{"compound": "rhombohedral Ti₃V₃Sb₂", "space_group": "R32, no. 155", "method": "DFT-PBE", "volume [A^3/atom]": 16.4}
{"compound": "ammonium bromide phase IV", "lab value": "NH4Br (solid, Pm-3m): formation enthalpy = -271 kJ/mol (298 K)", "method": "r²SCAN+rVV10", "ΔH_f [eV/atom]": -0.60}
{"compound": "Sr6GaN5", "space_group": "P63/mcm", "method": "hybrid DFT (HSE06)", "calculated smallest direct gap [eV]": 1.18, "density [g/cm3]": 4.43, "E_hull (compound itself excluded from the hull) [meV per atom]": -1}
{"compound": "monoclinic Li₃LaI₆", "space_group": "C2, no. 5", "method": "hybrid DFT (HSE06)", "calculated smallest direct gap [eV]": 4.12}